V$_2$PtTe$_6$ (#12) / r2SCAN+D3(BJ) / unit-cell edge length a 13.84 Å / unit cell dimension b 3.708 Å / c-axis length 8.951 Å / mass density 7.925 g/cm^3 / mean NN distance 2.653 Å / interaxial angle β in the conventional cell 104.2 degrees
HfSn2SSe5 (P3m1), +1.5% uniaxial strain along [1-100] / rev-vdW-DF2 / computed minimum vertical band gap 0.763 eV
Fe$_7$PdPt$_4$ (#2) / DFT-r2SCAN / magnetic moment per atom 1.90 μB per atom
Pb$_2$GeMgTe$_4$ (#65) / DFT-PBEsol / formation energy -0.34 eV atom⁻¹